Simulation summary

amorphous Ga-Zn oxide (Ga:Zn = 1:5), Ga atom (with a share of the trapped electrons; neighbours O at 1.87, 1.90 and 1.94 Å; nearest metal Ga at 2.51 Å; 1.76 Å from the defect) at an O vacancy (charge 0; the missing O was bonded to 2 Ga and 1 Zn; nearest metals Ga at 1.6 Å, Ga at 1.8 Å, Zn at 2.5 Å, Zn at 3.0 Å and Zn at 3.4 Å)
functional: HSE06 ΔSCF on r2SCAN geometries
remark: not checked against measurements; a learned potential made the glass
core-level Ga 2p binding-energy shift (relative to its element's mean in the defect-free film): -0.29 eV

the reaction HCOOH* → COOH* + H* on Mo(321) precovered with 1.2 C6H6 per nm², 1.67 nm² cell
functional: rev-vdW-DF2
remark: this method missed its lab check on clean surfaces' barriers; the clean surface's cell may differ in width
energy of the transition state less that on the clean surface, both relative to the gas: -0.07 eV

4H-SiC(112̄0) with an overlayer of SiO₂, C atom (bonded to 2 C at 1.64 to 1.65 Å and 1 Si at 1.82 Å; 0.7 Å from the defect's centre; 1.2 Å into the 4H-SiC from the interface) at a Si vacancy (charge -2; 0.7 Å into the 4H-SiC from the interface) in a stack
functional: PBEsol ΔSCF on HSE06 geometries
remark: atoms' shifts narrowly missed their lab check; one small model of the interface; atoms move off their sites; not converged with the cell's size
core-level C 1s binding-energy shift (relative to the same atom without the defect): -1.06 eV
initial-state part of the C 1s shift (relative to the same atom without the defect): -0.58 eV
final-state (screening) part of the C 1s shift (relative to the same atom without the defect): -0.48 eV

amorphous phase of In-Ga-Zn-O with 3:1:2 cation stoichiometry, O atom (bonded to 1 In, 1 Ga and 2 Zn; 2.86 Å from the defect) at interstitial H (charge -1; as a hydroxyl; nearest metals Ga at 2.3 Å, Zn at 2.6 Å, In at 2.7 Å, Ga at 2.8 Å and In at 2.8 Å)
functional: HSE06 on r2SCAN geometries
remark: such values missed their lab check; a learned potential made the glass; it may ionize in a larger cell; metals trap two of the electrons, and in HSE06 such forms are almost never as stable as charge +1
quadrupole coupling C_Q of ¹⁷O: 2.05 MHz

amorphous InGaO_x (In/Ga = 1/5), O atom (neighbours Ga at 1.84 Å (which has 4 O), Ga at 1.96 Å (5 O), In at 2.12 Å (5 O)), defect-free, quenched sample 7, 1 eV broadening, energy scale calibrated to ZnO's measured peak
functional: r2SCAN with a full core hole
remark: such values missed their lab check; a learned potential made the glass
onset of the O K-edge absorption (where the cross-section reaches 0.25 Mb): 532.13 eV
centroid of the O K-edge absorption (over 528 to 548 eV): 538.70 eV
peak energy of the O K-edge absorption (1st of 3 peaks): 534.1 eV
peak energy of the O K-edge absorption (2nd of 3 peaks): 537.2 eV
peak energy of the O K-edge absorption (3rd of 3 peaks): 539.4 eV

bixbyite In₂O₃ (Ia3̄, no. 206), Ge-Si pair (Ge_In–Si_In), charge +2, C1 symmetry, local vibrational mode: the 5th highest of 5 found about its light atoms, mostly of atoms other than the defect's Si
functional: r2SCAN
share of the mode's kinetic energy (on a nearby O, the highest in share of 3 such): 0.26
share of the mode's kinetic energy (on a nearby O, the 2nd highest in share of 3 such): 0.26
share of the mode's kinetic energy (on an O 1.70 Å from the defect's Si, the higher in share of 2 such): 0.13
share of the mode's kinetic energy (on an O 1.70 Å from the defect's Si, the lower in share of 2 such): 0.10
share of the mode's kinetic energy (on a nearby O, the 3rd highest in share of 3 such): 0.07
share of the mode's kinetic energy (on the defect's Si): 0.07

HfO2 (Pca21), W on Hf's site, charge -1, spin 3/2, about C1 symmetry, nucleus: Hf with 7 O at 2.05 to 2.27 Å, 3.4 Å from the atom with the most spin
functional: DD-PBE0 on HSE06 geometries
remark: hardly checked against measurements for such a metal; the electron may be partly the host's own; the isotropic part lacks core polarization
isotropic ¹⁷⁷Hf hyperfine coupling a: 7.20 MHz
axial ¹⁷⁷Hf hyperfine coupling b (A∥ = a + 2b): 0.20 MHz

tetragonal BaTiO3 (P4mm), K on Ba's site
functional: HSE06
remark: the perfect host is probably unstable at 0 K; the host's gap is unsure; not checked against measurements
transition level above valence band (+1/-1): 0.56 eV
transition level below conduction band (+1/-1): 2.78 eV

Ca-substituted wurtzite ZnO (16.7% cation-site substitution), stress-free, one quasi-random Zn40Ca8O48 cell
functional: HSE06 on r2SCAN+rVV10 geometries
remark: this method missed its lab check
computed band gap (counting any defect levels): 3.0 eV

gas-phase ligand-exchange reaction RhF₆ + Ga(CH₃)₃ → Rh(CH₃)F₅ + Ga(CH₃)₂F
functional: CCSD(T)//ωB97X-D3(BJ)
remark: not checked against measurements; a large T1 diagnostic; a species has a lower, rearranged form; a species is a high-lying quartet, not what would really form
reaction enthalpy at 298 K: -213.4 kJ/mol

wurtzite AlN, substitutional Ag impurity at the Al site (Ag_Al), charge -1, spin 1/2, about C3v symmetry, nucleus: Ag with 4 N at 2.14 to 2.18 Å, part of the defect, 2.14 Å from the atom with the most spin
functional: DD-PBE0 on HSE06 geometries
net spin on the atom (in its Voronoi cell): 0.316 electrons

SrF₂(111) facet, reaction Sr* + F* + HBr(g) → SrBr* + HF(g) at a top Sr atom (originally bonded to 7 F), 1.29 nm² cell
functional: HSE06-D3(BJ)//r2SCAN+rVV10
remark: not checked against measurements
reaction energy of the ligand's uptake: -0.50 eV

I transfer from adsorbed SiF₂I to the Mo/Si-terminated tetragonal MoSi₂(110) surface to give SiF₂* and I*
functional: harmonic transition-state theory on RPBE//rev-vdW-DF2
remark: no saddle, and the path may rise further
log10 of the forward rate constant in s⁻¹ (200 °C): 12.0
log10 of the forward rate constant in s⁻¹ (300 °C): 12.1
log10 of the forward rate constant in s⁻¹ (400 °C): 12.1
log10 of the backward rate constant in s⁻¹ (300 °C, per site at unit coverages): 12.5

zincblende InP (F4̄3m, no. 216), substitutional Ag impurity at the In site (Ag_In), in its lowest form at each charge
functional: HSE06
transition level above valence band (0/-1): 0.32 eV
pressure coefficient of the transition level's height above the valence band (0/-1): -1 meV/GPa
pressure coefficient of the transition level's depth below the conduction band (0/-1): 89 meV/GPa

alpha-quartz SiO₂ (P3₂21, no. 154), Hf-Hf pair (Hf_Si–Hf_Si), in its lowest form at each charge
functional: HSE06
remark: depends on the cell's size; not checked against measurements
relaxation volume (charge +1, Fermi level at the valence band top): 18.6 Å³
relaxation volume (charge +1, Fermi level at the conduction band bottom): 35.4 Å³

2H-MoS2 (P63/mmc) with C on 2.08% of the S sites (7.7×10²⁰ cm⁻³), bulk layered crystal, periodic array of neutral dopants, at the undoped r2SCAN+rVV10 lattice, no spin-orbit coupling
functional: LAK on r2SCAN+rVV10 geometries
remark: not checked against measurements
shift on doping of the lowest level into which the conduction band edge splits: 0.025 eV
spectral weight of the lowest level into which the conduction band edge splits: 62 %
shift on doping of the second-lowest level into which the conduction band edge splits: 0.089 eV
spectral weight of the second-lowest level into which the conduction band edge splits: 19 %
shift on doping of the third-lowest level into which the conduction band edge splits: 0.297 eV
spectral weight of the third-lowest level into which the conduction band edge splits: 8 %

a 6-atom Sb cluster on W(110), with half a layer of O in threefold hollows (2×1), lowest heaped or upright form
functional: r2SCAN+rVV10
shortest Sb-Sb distance within the cluster: 2.81 Å
shortest distance to a surface W atom: 2.82 Å
net Bader charge on the cluster: 0.15 e
net Hirshfeld spin moment on the cluster: 0.0 μB
adhesion energy against the free cluster frozen in this shape (positive if bound): 7.22 eV

amorphous phase of In-Ga-Zn-O with 10:1:1 cation stoichiometry, O atom (bonded to 2 In and 1 Ga; 3.21 Å from the defect) at an O vacancy (charge 0; the missing O was bonded to 3 In and 1 Ga; nearest metals Ga at 1.7 Å, In at 1.9 Å, In at 2.4 Å, In at 2.9 Å and In at 3.5 Å)
functional: r2SCAN
remark: such values missed their lab check; a learned potential made the glass
quadrupole coupling C_Q of ¹⁷O: 4.90 MHz
field-gradient asymmetry η: 0.46

Si(111):H with one H on every atop site, band of the torsion of CH3 bonded to N (mixed with the Hf-N stretch of N bonded to two C and Hf; torsion of CH3 bonded to C; one mode per cell) at the reacting site after the step Si-H* + Hf(NEtMe)4 → Si-Hf(NEtMe)3* + HNEtMe, 1.2 nm² cell
functional: r2SCAN+rVV10
remark: the product may have lower forms
harmonic wavenumber: 310 cm-1
harmonic wavenumber with D in place of H: 261 cm-1

Ta(HN(CH₃)₂)(NH)* → Ta(NH)* + HN(CH₃)₂* on the N-terminated ε-TaN(101̄1) surface
functional: optB88-vdW//rev-vdW-DF2
remark: the same calculation in rev-vdW-DF2 missed its lab check
activation barrier from the adsorbed reactant: 0.79 eV

amorphous phase of WO₃, reaction W-O + HCl → W-Cl + H-O of one molecule with one W-O bond, at one 1.81 Å bond picked as typical, with the attacked W bonded to 4 O, and the leaving O to 2 W at an angle of 124° to the bond
functional: r2SCAN+rVV10
remark: this method missed its lab check on reaction energies; a learned potential made the glass; its cells are open ones, with large voids; the search is unsure in glasses with a metal; the attacked bond doesn't fully break
free energy of reaction (each gas at 1 bar, 25 °C): 0.45 eV
free energy of reaction (each gas at 1 bar, 400 °C): 1.03 eV
free energy of reaction (each gas at 1 bar, 900 °C): 1.77 eV

AlF_ads → Al_ads + F_ads on the (100) surface of rhodium
functional: RPBE//rev-vdW-DF2
activation barrier from the adsorbed reactant: 2.24 eV
energy of the transition state relative to the gas-phase reactant: -0.97 eV

on Ni(111), the step Ni(CH₃N(CH₂)CH₂CH(CH₃)O)(a) → Ni(a) + CH₃N(CH₂)CH₂CH(CH₃)O(a)
functional: rev-vdW-DF2
remark: this method puts whole depositions too far uphill
reaction energy (each species adsorbed separately): 0.32 eV

β-Ga2O3 (C2/m), Sr on Ga's site, charge 0, spin 1/2, on the Ga site with 6 O at a mean 2.00 Å, about C1 symmetry, nucleus: O with 2 Ga at 1.90 to 2.09 Å and 1 Sr at 2.39 Å, with the most spin
functional: HSE06
remark: a lower, rearranged state exists
net p spin on the atom (in its PAW sphere): 0.542 electrons

hexagonal La₂O₃, N-Zr pair (N_O–Zr_La), charge +3, spin 1/2, on the O site with 4 La at a mean 2.39 Å, about C1 symmetry, nucleus: N with 1 O at 1.36 Å, 1 Zr at 2.25 Å and 3 La at 2.57 to 3.26 Å, part of the defect and with the most spin
functional: HSE06
principal ¹⁴N hyperfine value (smallest in size): -8.43 MHz
principal ¹⁴N hyperfine value (middle in size): -11.9 MHz
principal ¹⁴N hyperfine value (largest in size): 91.5 MHz
core-polarization part of the isotropic ¹⁴N hyperfine coupling: -33.9 MHz

AlBr(CH₃CH(CH₂)CH₃)2(ads) on Al-terminated ZrAl₃(110) in the D0₂₃ structure
functional: detailed balance with unit sticking on r2SCAN+rVV10//rev-vdW-DF2
remark: the same calculation in rev-vdW-DF2 missed its lab check on binding energies; some starts fell apart, so it may be short-lived
log10 of the desorption rate constant in s⁻¹ (200 °C): -0.1
log10 of the desorption rate constant in s⁻¹ (300 °C): 3.2
log10 of the desorption rate constant in s⁻¹ (400 °C): 5.5

bare TiN(100), ordered monolayer of the amine C10H6F17N (R-NH2 → RNH2*, R = 1H,1H,2H,2H-perfluorodecyl), 3.2 molecules per nm², 2 per cell
functional: r2SCAN+rVV10 on rev-vdW-DF2 geometries
remark: this kind of calculation missed its lab check; such changes were mostly too negative
change in work function on coating: -0.42 eV

substitutional Cd on the B site next to V_N in suspended monolayer h-BN
functional: rev-vdW-DF2
most stable charge with Fermi level in mid gap: 0.00 e

amorphous Zr2Al2O7, reaction Al-O + H2 → Al-H + H-O of one molecule with one Al-O bond, at one 1.86 Å bond picked for a low transition state, with the attacked Al bonded to 5 O, and the leaving O to 2 Al and 2 Zr at angles of 90°, 132° and 140° to the bond
functional: rev-vdW-DF2 on r2SCAN+rVV10 geometries
remark: not checked against measurements; a learned potential made the glass; the search is unsure in glasses with a metal
energy of the molecule beside the bond before it reacts (relative to the free gas and the empty glass): 1.02 eV

amorphous phase of In-Ga-Zn-O with 3:2:1 cation stoichiometry, Ga atom (with a share of the trapped electrons; neighbours O at 1.88, 1.93 and 2.02 Å; nearest metal Zn at 2.65 Å; 1.6 Å from the defect) at an O vacancy (charge 0; the missing O was bonded to 1 In, 1 Ga and 1 Zn; nearest metals Zn at 1.6 Å, Ga at 1.6 Å, In at 2.2 Å, Ga at 3.2 Å and Ga at 3.7 Å)
functional: r2SCAN
remark: a learned potential made the glass
gain of s electrons in the atom's sphere (relative to the same atom without the defect): 0.08

zinc blende GaN with Zn on 8.33% of the cation sites and Sn on 8.33% of the cation sites, stress-free, one quasi-random Ga40Zn4Sn4N48 cell
functional: r2SCAN+rVV10
effective coordination number of Ga: 4.0
mean bond length of Ga: 1.947 Å
effective coordination number of Sn: 4.0
mean bond length of Sn: 2.050 Å
effective coordination number of Zn: 4.0
mean bond length of Zn: 2.022 Å

Si vacancy near the interface in a HfO₂/SiO₂/Si₀.₇₅Ge₀.₂₅(001) stack, Si₀.₇₅Ge₀.₂₅ strained to Si, 7.3 Å into the Si0.75Ge0.25 from interface 4, the lower (001) face of Si0.75Ge0.25 against SiO2, at a site bonded to 1 Ge + 3 Si
functional: HISS
remark: one site in one model; a nearby site is lower; a lower state of another sort isn't counted; includes a wider rearrangement of the stack; the carrier is trapped on other atoms nearby; the same calculation in HSE06 missed its lab check
transition level above valence band of Si0.75Ge0.25 (+1/0): 0.08 eV